[GGA-PBEsol] individual palladium atom adsorbed on TiN(111) with a full fluorine adlayer continuing the nitrogen sublattice, unreacted with the surface (remark: the same calculation in r2SCAN+rVV10 missed its lab check; an idealized termination): single-atom adsorption strength relative to the gas-phase atom (higher = more strongly bound) = 0.99 eV